{"formula": "ScPdCu", "sg": "Cmcm", "xc": "r2SCAN+rVV10", "density of states within about 0.2 eV of the Fermi level [states/eV per atom]": 0.669}